Simulation summary

When Pr2Pt3Ga5 (Ibam, No. 72) is calculated with DFT-r2SCAN, the shear modulus is 42 GPa and the Young's modulus is 113 GPa.

When Ca4Ga3Ge (Pmm2, No. 25) is calculated with DFT-r2SCAN, the net moment is 0.00 μB per atom.

Experimentally, FeTe2 (Pnnm) has a density of 8.094 g/cm³ (300 K) and a cohesive energy of 3.02 eV per atom (atomization enthalpy at 298 K, from formation enthalpy). When iron ditelluride (Pa-3, No. 205) is calculated with DFT-r2SCAN, the density is 6.96 g/cm³, the energy above competing phases is 46 meV/atom, the cohesive energy is 3.11 eV/atom and the states at Fermi level is 0.43 per eV per atom.

We ran r2SCAN+U on lanthanum hexaferrite (P63/mmc, No. 194) and found that its volume is 10.8 Å³ per atom.